formula  space group  system  theory  V/N [Å3/atom]
NaTaN<sub>2</sub>  R-3m  at a pressure of 5 GPa  DFT (r2SCAN)  11
Mo<sub>2</sub>RuCu  Fm-3m  -  DFT (LDA)  14
TiCoNiAl  Pmmm  -  EAM (force field)  14
Al<sub>4</sub>P<sub>3</sub>As  P-4m2  +1% (001) biaxial strain  hybrid DFT (HSE06)  21